Calculated properties

| crystal | space group | system | theory | remark | calculated smallest direct gap [eV] |
|---|---|---|---|---|---|
| SnGe5Si10 | P1 | -3.6% uniaxial strain along [010], other dimensions held | GFN1-xTB (tight binding) | doubtful: the gap is so narrow that the bands may be crossed or inverted | 0.097 |